Ba<sub>3</sub>Cu<sub>2</sub>O<sub>5</sub>, film, in (010) orientation,, thickness t ≈ 8 Å (ordered-cell indices), Pb substitution at the outermost Ba sites
functional: SOGGA
work function: 3.62 eV

Sc<sub>4</sub>O<sub>5</sub> (I4/m, no. 87), (001) slab, t<sub>film</sub> = 8.6 Å
functional: LDA
work function: 1.46 eV

NbPd<sub>2</sub> (I4/mmm, no. 139), (110) slab, t<sub>film</sub> = 7.1 Å
functional: HSEsol
work function: 4.72 eV

Pu2Ni2In (P4/mbm), (100) surface, 14.2 Å film
functional: LDA
remark: not the ground state
work function: 3.28 eV

HfCoSi (P4/nmm, no. 129), (100) slab, t<sub>film</sub> = 9.2 Å
functional: HSE06
work function: 3.94 eV

fluorite PaO<sub>2</sub>, (110) slab, t<sub>film</sub> = 5.7 Å
functional: PBEsol
work function: 2.07 eV

ZrPtPdIn (F-43m), (110) surface, 6.9 Å film
functional: HSE12+SOC
work function: 4.06 eV

Mg<sub>3</sub>PtPd (Cmcm, no. 63), (001) slab, t<sub>film</sub> = 9.1 Å
functional: optPBE-vdW
work function: 4.24 eV

Fe<sub>2</sub>ZnAl (I-4m2, no. 119), (100) slab, t<sub>film</sub> = 5.4 Å
functional: PBEsol
work function: 4.57 eV

Sr<sub>2</sub>Au<sub>2</sub>Bi (Cmmm, no. 65), (110) slab, t<sub>film</sub> = 4.5 Å
functional: PBEsol
work function: 3.09 eV

NbRuCo, film, in (11-20) orientation,, approximately 8 Å thick, with Ni on the outermost Co sites
functional: r²SCAN
work function: 4.79 eV

SrAg<sub>2</sub>GaSi (I4mm, no. 107), (100) slab, t<sub>film</sub> = 8.9 Å
functional: HSE06
work function: 3.38 eV

Ni<sub>4</sub>Au<sub>3</sub> (I4/mmm, no. 139), (100) slab, t<sub>film</sub> = 4.1 Å
functional: HSE06
remark: doubtful: the run may have ended in a false, metastable or unconverged electronic or spin state
work function: 4.27 eV

RuTlTeO<sub>6</sub> (P312, no. 149), (11-20) slab, t<sub>film</sub> = 5.3 Å
functional: r²SCAN
remark: doubtful
work function: 6.42 eV

Y3Au2Zn3 (Cmcm), (110) surface, 8.1 Å film
functional: HSE12
work function: 3.51 eV

Sc<sub>3</sub>Pd<sub>2</sub>Al<sub>3</sub>Si (P-62m, no. 189), (10-10) slab, t<sub>film</sub> = 18.4 Å
functional: BLYP
work function: 3.19 eV